Calculated properties

When BaSrPdF6 (space group Aea2) is calculated with r²SCAN (remark: signs depend on the cell's orientation), the piezoelectric stress coefficient (e15) is -0.08 C/m², the piezoelectric stress coefficient (e24) is -0.08 C/m², the piezoelectric stress coefficient (e31) is 0.03 C/m², the piezoelectric stress coefficient (e32) is 0.03 C/m² and the piezoelectric stress coefficient (e33) is 0.00 C/m².
When beta-NaFeO2-type lithium gallium diselenide is calculated with r²SCAN (remark: signs depend on the cell's orientation), the piezoelectric stress coefficient (e15) is -0.10 C/m², the piezoelectric stress coefficient (e24) is -0.05 C/m², the piezoelectric stress coefficient (e31) is -0.08 C/m², the piezoelectric stress coefficient (e32) is -0.11 C/m² and the piezoelectric stress coefficient (e33) is 0.11 C/m².
We ran r2SCAN+rVV10 and r2SCAN on Mg2CdTe3 (space group Cc) (remark: signs depend on the cell's orientation) and found that its piezoelectric stress coefficient (e11) is 0.11 C/m², its piezoelectric stress coefficient (e12) is -0.11 C/m², its piezoelectric stress coefficient (e13) is 0.00 C/m², its piezoelectric stress coefficient (e15) is 0.08 C/m², its piezoelectric stress coefficient (e24) is 0.08 C/m² and its piezoelectric stress coefficient (e26) is -0.10 C/m².
When potassium metaplumbate (space group Cmc21, orthorhombic) is calculated with r²SCAN (remark: signs depend on the cell's orientation), the piezoelectric stress coefficient (e15) is 0.30 C/m², the piezoelectric stress coefficient (e24) is -0.29 C/m², the piezoelectric stress coefficient (e31) is 0.35 C/m², the piezoelectric stress coefficient (e32) is -0.48 C/m² and the piezoelectric stress coefficient (e33) is 0.27 C/m².
When CuNi2AsO6 (space group R3, rhombohedral) is calculated with r2SCAN+U and HSE06 (remark: signs depend on the cell's orientation), the piezoelectric stress coefficient (e11) is -0.60 C/m², the piezoelectric stress coefficient (e14) is 0.34 C/m², the piezoelectric stress coefficient (e15) is -1.06 C/m², the piezoelectric stress coefficient (e22) is -0.31 C/m², the piezoelectric stress coefficient (e31) is -0.29 C/m² and the piezoelectric stress coefficient (e33) is -1.38 C/m².
We ran r2SCAN+U and HSE06 on Mn2FeWO6 (space group P1) (remark: signs depend on the cell's orientation) and found that its piezoelectric stress coefficient (e11) is -0.22 C/m², its piezoelectric stress coefficient (e12) is 0.58 C/m², its piezoelectric stress coefficient (e13) is -0.02 C/m², its piezoelectric stress coefficient (e14) is 0.63 C/m², its piezoelectric stress coefficient (e15) is -0.50 C/m² and its piezoelectric stress coefficient (e16) is 0.35 C/m².
When magnesium monosulfide (space group R3m, rhombohedral) is calculated with r²SCAN (remark: signs depend on the cell's orientation), the piezoelectric stress coefficient (e15) is -0.19 C/m², the piezoelectric stress coefficient (e22) is 0.05 C/m², the piezoelectric stress coefficient (e31) is -0.24 C/m² and the piezoelectric stress coefficient (e33) is 0.55 C/m².
When the strontium lanthanum hafnium oxide SrLa2HfO6 (space group R3, rhombohedral) is calculated with r²SCAN (remark: signs depend on the cell's orientation), the piezoelectric stress coefficient (e11) is -0.28 C/m², the piezoelectric stress coefficient (e14) is -0.03 C/m², the piezoelectric stress coefficient (e15) is -0.38 C/m², the piezoelectric stress coefficient (e22) is -0.10 C/m², the piezoelectric stress coefficient (e31) is -0.58 C/m² and the piezoelectric stress coefficient (e33) is -1.30 C/m².
When ordered ZnSn0.5Si0.5P2 (space group I-4, tetragonal) is calculated with r²SCAN (remark: signs depend on the cell's orientation), the piezoelectric stress coefficient (e14) is -0.01 C/m², the piezoelectric stress coefficient (e15) is -0.01 C/m², the piezoelectric stress coefficient (e31) is -0.03 C/m² and the piezoelectric stress coefficient (e36) is 0.03 C/m².
We ran r²SCAN on CuGaGeS4 (space group I-4, tetragonal) (remark: signs depend on the cell's orientation) and found that its piezoelectric stress coefficient (e14) is 0.09 C/m², its piezoelectric stress coefficient (e15) is 0.08 C/m², its piezoelectric stress coefficient (e31) is 0.01 C/m² and its piezoelectric stress coefficient (e36) is 0.12 C/m².
We ran r²SCAN on TiRuAl2 (space group F-43m) (remark: signs depend on the cell's orientation) and found that its piezoelectric stress coefficient (e14) is -0.33 C/m².
When Zn2(SeO4)(TeO3) (space group P21, monoclinic) is calculated with r²SCAN (remark: signs depend on the cell's orientation), the piezoelectric stress coefficient (e34) is -0.01 C/m² and the piezoelectric stress coefficient (e36) is -0.04 C/m².